Mo3Si (trimolybdenum silicide) (No. 223), Cr3Si-type structure, in tension along [110], other stresses relaxed
functional: r²SCAN
remark: not checked against measurements; approximate; only a few wavevectors were tested
true stress at the first instability (by a soft phonon): 30.9 GPa
engineering tensile strain at the first instability: 19.0 %

HfC (Fm-3m), in tension along [111], other stresses relaxed
functional: r²SCAN
remark: not checked against measurements; approximate; only a few wavevectors were tested
true stress at the first instability (by a soft phonon): 63.5 GPa
engineering tensile strain at the first instability: 16.3 %